α-quartz SiO2 (space group P3221), S on O's site next to a vacancy of O, charge +1, spin 1/2, about C1 symmetry, nucleus: Si with 3 O at 1.61 to 1.62 Å and 1 S at 2.10 Å, 3.45 Å from the atom with the most spin by PBEsol on HSE06 geometries (remark: this charge is never the stable one; the isotropic part lacks core polarization) => ²⁹Si isotropic hyperfine coupling constant -36.0 MHz, A<sub>dip</sub>(²⁹Si) (A∥ = A<sub>iso</sub> + 2A_dip) -2.23 MHz
diamond cubic Si (space group #227), pair made of substitutional tellurium and substitutional carbon, charge +1, spin 1/2, about C3v symmetry, nucleus: Si with 4 Si at 2.34 to 2.41 Å, 3.76 Å from the atom with the most spin, mean of 6 alike by hybrid DFT (HSE06) (remark: sensitive to the k-mesh; the isotropic part lacks core polarization) => ²⁹Si isotropic hyperfine coupling constant -7.97 MHz, A<sub>dip</sub>(²⁹Si) (A∥ = A<sub>iso</sub> + 2A_dip) -1.07 MHz